Computed values

Q: What does PET-OMat-S (machine-learned potential) give for beta-Ga2O3 (100) (17.9 Å film)?
A: The specific surface energy is 0.45 J m⁻².

Q: What does DFT (PBE) give for Au1 Ga1 S1 Te1 (11-20) [R3m] (4.3 Å film)?
A: The specific surface energy is 0.03 J m⁻².

Task: estimate the MACE-MPA-0 (machine-learned potential) result for the (001) surface of rock-salt PbTe [Fm-3m] (19.3 Å film).
Answer: specific surface energy 0.15 J m⁻²

Task: estimate the DFT (PBE) result for the (001) surface of epsilon-FeSi [P213] (8.9 Å film) (remark: doubtful).
Answer: specific surface energy 2.36 J m⁻²

Q: What does PET-OMAD-S+D3(BJ) (machine-learned potential) give for chalcopyrite CuGaSe2 (110) (5.9 Å film)?
A: The specific surface energy is 0.65 J m⁻².

Q: What does MACE-MPA-0+D3(BJ) (machine-learned potential) give for Ba1 Bi1 Br1 O2 (100) [I4mm] (6.1 Å film)?
A: The specific surface energy is 0.90 J m⁻².

Q: What does DFT (PBE) give for Ge2 Ta1 (0001) [P6_222] (11.2 Å film) (remark: doubtful: it includes the strain energy of another functional's geometry)?
A: The specific surface energy is 1.68 J m⁻².

Q: What does PET-MAD-S 1.6 (machine-learned potential) give for the (010) surface of TaNbP4 [Cm] (8.1 Å film)?
A: The specific surface energy is 2.05 J m⁻².